Simulation summary

1. intermetallic La2Zn5Al3 (P-4m2): LDA (remark: doubtful) density of states within about 0.2 eV of the Fermi level 0.401 states/eV per atom
2. Ge1 P4 Pb1 Zn2 (I-4): HSE theoretical smallest direct gap 1.261 eV
3. Hf4 Mo1 Nb1 Se6 Te6 (P1): PBEsol+DMFT largest lasting moment of a d shell in the paramagnet 0.855 μB, largest instantaneous moment of a d shell 1.951 μB
4. Zr6IrSb2 (zirconium iridium antimonide) (P-62m): MACE-MPA-0 (machine-learned potential) formation energy -0.69 eV/atom
5. intermetallic Ta4Zr (I4/m): PET-OMat-S (machine-learned potential) volume 19.2 Å³/atom
6. P4 Sc5 Se1 (Immm): r²SCAN formation energy -1.78 eV/atom
7. C4H12F2CuN20 (P4nc): PBEsol+D3(BJ) largest spin moment on one atom 0.614 μB
8. Mo1 Re1 S2 Te2 (Cm), +3.6% shear strain between [001] and [010]: HSE06+D3(BJ) density of states within about 0.4 eV of the Fermi level 0.161 states/eV per atom
9. Ag3HfF7 (silver hafnium fluoride) (Cm), +1.2% uniaxial strain along [100]: HSE theoretical smallest direct gap 3.490 eV
10. MgPtGa (I4mm): WC theoretical band gap 0.00 eV
11. ZrIr2Au (P4/mmm): GGA-PBEsol elastic Debye temperature 350.7 K
12. anti-CdI2-type tantalum hemicarbide: GGA-PBEsol (remark: doubtful) mean Fermi velocity 4.062 10⁵ m/s